bare Ru(0001) versus amorphous HfO2 with 6.7 OH per nm², initial uptake of (cyclopentadienyl)tris(dimethylamido)hafnium after the inhibitor iodoethane (100 Pa; a full layer wherever it stays), precursor at 10 Pa by transition-state theory on r2SCAN+rVV10 (no better than guessing on published processes) (remark: this method missed its lab check on sticking probabilities; first steps on ideal surfaces, not a film's selectivity; one patch of a glass that a learned potential made; this approach missed its lab check on selectivity; uptake on HfO2 is rough; uptake on Ru(0001) may be too high) → log10 of the uptake rate ratio of Ru(0001) to HfO2 at 150 °C -8.0, log10 of the uptake rate ratio of Ru(0001) to HfO2 at 250 °C 0.3, log10 of the uptake rate ratio of Ru(0001) to HfO2 at 350 °C 0.3